Computed values

crystal; case; theory; remark; C_Q (e²qQ/h) of ⁶⁷Zn [MHz]; EFG asymmetry parameter η
amorphous phase of In-Ga-Zn-O with 1:4:1 cation stoichiometry; "Zn atom (with a share of the trapped electrons; neighbours O at 2.02, 2.04 and 2.04 Å; nearest metal In at 2.57 Å; 2.3 Å from the defect) at interstitial H (charge -1; as a hydroxyl; nearest metals Zn at 2.3 Å, Ga at 2.3 Å, In at 2.5 Å, Ga at 2.8 Å and Ga at 3.0 Å)"; HSE06 on r²SCAN geometries; "such values missed their lab check; a learned potential made the glass; metals trap two of the electrons, and in HSE06 such forms are almost never as stable as charge +1"; -11.3; 0.39